Simulation summary

| compound | case | method | remark | result |
|---|---|---|---|---|
| surface reaction Si<sub>2</sub>Cl<sub>6</sub>(ads) → SiCl<sub>2</sub>SiCl<sub>3</sub>(ads) + Cl(ads) on Co/Si-terminated CoSi(100) initially covered with CO at 3.4 per nm² | 1.17 nm² of surface per periodic cell | r²SCAN+rVV10//rev-vdW-DF2 | the same calculation in rev-vdW-DF2 missed its lab check on clean surfaces' barriers; any barrier to entering the layer is left out; the slab's lower magnetic state isn't used | transition-state energy referenced to the vapor-phase reactant -1.08 eV |
| bare AlN(10-10) | C atom (in C6H18N3Ti; bonded to 3 H and N; C-N 1.47 Å; one of 5 alike) of the adsorbed product of the step Ti(NMe2)4 → Ti(NMe2)3* + NMe2*, coverage 1.08 per nm² | PBEsol ΔSCF on r²SCAN+rVV10 geometries | not checked against measurements; the product may have lower forms | ΔBE(C 1s) referenced to C with 3 H neighbors and one N neighbor in gaseous Ti(NMe2)4, 8-atom average -0.04 eV |